DFT results

Calculations on Ag8Al (No. 139) (-3% isotropic strain within the (110) plane) with PBEsol yield a lowest optical phonon at the zone centre (negative if imaginary) of 88.03 cm⁻¹.
With r2SCAN, we obtain for WCoPt (No. 44) (uniaxial strain ε = -2% along [010]) a volume of 14 Å³/atom.